Computed values

With r²SCAN molecular dynamics, we obtain for the recoil ejection of N from the surface of clean NbN(100) surface (single trajectory, topmost N bonded to 5 Nb atoms of the slab and given 7.93 eV of kinetic energy along the outward normal, 0.78 nm² supercell, T = 0 K) a maximum force opposing ejection of the N atom of 4.78 eV/Å, an upward shift of the nitrogen atom where the force is largest of 1.42 Å, a polar emission angle as the N comes clear of the surface of 0 deg, a tangential kinetic energy of the nitrogen atom as it breaks free of the surface of 0.00 eV, an E$_{k}$(slab) when the N gets clear of the surface of 0.09 eV and a greatest atomic displacement in the substrate at the instant the recoiling N escapes of 0.16 Å.